Computed values

| compound | symmetry | system | theory | remark | result |
|---|---|---|---|---|---|
| initially bare ZrN(100), after adsorbing 7.2 O per nm² | - | 0.84 nm² cell | RPBE//r2SCAN+rVV10 | a rebuilt layer, which a real surface needn't reach; the slab may be too thin | Φ 3.84 eV; change in work function from the unmodified surface 1.71 eV |
| nickel | Fm-3m, cubic | freestanding 0.52-nm-thick (100)-oriented thin film, thickness of 3 atomic planes | r2SCAN on rescaled PBEsol geometries | this method missed its lab check on elements' work functions | work function Φ 4.92 eV |
| an adlayer of atomic O on Ir(100) | - | 1.19 nm² cell | rev-vdW-DF2 | - | work function Φ at 14.3 nm⁻² 7.54 eV; layer-averaged Bader charge of the adsorbates at a surface density of 14.3 nm⁻² -0.62 e; work function Φ at 15.9 nm⁻² 7.54 eV; layer-averaged Bader charge of the adsorbates at a surface density of 15.9 nm⁻² -0.59 e |
| CH<sub>3</sub>O* on Rh(100) | - | slab area 1.16 × 10⁻¹⁴ cm² per cell | rev-vdW-DF2 | a forced packing, past saturation | work function Φ at 11.2 nm⁻² 3.54 eV; layer-averaged Bader charge of the adsorbates at a surface density of 11.2 nm⁻² -0.43 e |
| Pt<sub>2</sub>Al<sub>3</sub> | P-3m1, trigonal | isolated [2-1-10] wire in vacuum, 0.49 nm in diameter,, 5 atoms/cell, cell formula Al<sub>3</sub>Pt<sub>2</sub> | DFT (r2SCAN) | this method missed its lab check on elements' work functions; partly reconstructed from the ideal cut | work function Φ 4.07 eV |